Computed values

We ran RPBE ΔSCF on r2SCAN+rVV10 geometries on a surface Co atom (bonded to 9 Co, and to 2 C and Co of the adsorbate; 0.2 Å above the adsorbate-free surface's top heavy atom; one of 2 alike) beside intact adsorbed CoCp2 on adsorbate-free Co(0001) (areal coverage of 1.19 per square nanometer) (remark: its lab check passed, but had no case like this; partly dissociated, with a bond stretched by over 18%; its calibration, in a metal, may not carry over; at best metastable, as a reacted form is lower; about the mean of a spin-split line) and found that its Co 2p3/2 binding energy (referenced to the Fermi level, calibrated to one measured line) is 778.15 eV.